First-principles data

Q: What does DFT-PBEsol give for a neutral O vacancy in RbMnO6I in P312 (27-atom cell)?
A: The net spin magnetization integrated over the cell is 9 Bohr magnetons and the maximum site-projected spin moment is 2.258 Bohr magnetons.

Q: What does mBJ give for tellurium-site chlorine (site 3 of 4) in BeZn₃Te₄ in P3m1 (1 in 16) (remark: doubtful: the moment doesn't fit the electron count, so bands are partly filled on this k-mesh)?
A: The net spin magnetization integrated over the cell is 0.556 Bohr magnetons and the maximum site-projected spin moment is 0.055 Bohr magnetons.

Task: estimate the optB88-vdW result for tin-site bismuth in NbV₂Sn₂S₁₀ in P3̄m1 (1 in 6) (remark: doubtful).
Answer: net spin magnetization integrated over the cell 6.306 Bohr magnetons

Q: What does optB86b-vdW+U give for N substituting for O (site 4 of 7) in Mg4Zn3O7 in Imm2 (14.3% N) (remark: doubtful)?
A: The net spin magnetization integrated over the cell is 0.440 Bohr magnetons and the maximum site-projected spin moment is 0.161 Bohr magnetons.

Q: What does r2SCANh give for sulfur-site phosphorus (site 1 of 2) in Zn₃S₂Te in Cc (1 in 12) (remark: doubtful)?
A: The net spin magnetization integrated over the cell is 0.500 Bohr magnetons and the maximum site-projected spin moment is 0.068 Bohr magnetons.

Q: What does r2SCAN+rVV10 give for a neutral barium vacancy in BaSrZnWO₆ in F4̄3m (40-atom cell)?
A: The net spin magnetization integrated over the cell is 1.999 Bohr magnetons and the maximum site-projected spin moment is 0.112 Bohr magnetons.

Q: What does MGGAC give for a neutral oxygen vacancy in CsCO₃ in R3̄c (40-atom cell)?
A: The net spin magnetization integrated over the cell is 6 Bohr magnetons and the maximum site-projected spin moment is 0.307 Bohr magnetons.

Q: What does DFT (r2SCAN) give for bromine-site selenium (4-fold site) in CsBr₃ in Pnma (1 in 24)?
A: The net spin magnetization integrated over the cell is 1 Bohr magnetons and the maximum site-projected spin moment is 0.390 Bohr magnetons.